According to r²SCAN, the (10-10) facet of Na6OTe2 (P-3m1, no. 164) (11.8 Å thin film) has a γ_surf of 0.4 J m⁻². At the GGA-PBEsol level, the (010) facet of Y5TiN6 (C2/m, no. 12) (15.1 Å thin film) shows an electronic DOS in a window of about ±0.2 eV centered on the Fermi energy of 0.232 states/eV per atom. According to HSE, the (11-20) facet of Zn4SSe2Te (R3m, no. 160) (10.0 Å thin film) has a mean nearest-neighbor separation of 2.408 Å, a distance between the top and bottom atomic planes of the slab of 9.149 Å and a shortest nearest-neighbor distance of 2.266 Å. According to r²SCAN, a neutral vacancy on the nitrogen sublattice (next to 5 Mo and 1 V) in Ti2VMo5N4 (Pmm2, no. 25) (24-atom supercell, elemental reference states) has an energy of formation of 1.3 eV. At the GGA-PBEsol level, Nb6NiCu (I4/mmm, no. 139) (remark: without LO-TO splitting) shows a highest phonon wavenumber at q = 0 (without LO–TO splitting) of 236 cm-1. According to GGA-PBEsol, Nb2MoRu4Ag (P4/mmm, no. 123) has an electronic DOS in a window of about ±0.4 eV centered on the Fermi energy of 0.769 states/eV per atom. According to r2SCAN+rVV10, the (100) surface of Ni2Ge3O8 (C2/m) (14.1 Å film) has a calculated bandgap of 1.8 eV. At the PET-MAD-S 1.6+D3(BJ) (machine-learned potential) level, K2SCl6 (Fm-3m, no. 225) shows a bulk modulus B0 of 20 GPa. According to GGA-PBEsol, the (11-20) facet of BaYZn2Ge2 (P-3m1, no. 164) (8.5 Å thin film) has an E_vac − EF of 3.4 eV. According to HSE, the (110) facet of NiCu3 (P4/mmm, no. 123) (7.1 Å thin film) (remark: doubtful) has an E_vac − EF of 4.4 eV. According to DFT-LDA, Rb2ReI6 (Fm-3m) (remark: not the ground state) has a reciprocal of the direction-averaged inverse hole effective mass of 1.898 m0 and a maximum site-projected spin moment of 1.935 μB. At the GGA-PBEsol level, the (010) facet of TaNbW6 (Imm2, no. 44) (6.7 Å thin film) shows a γ_surf of 3.5 J m⁻².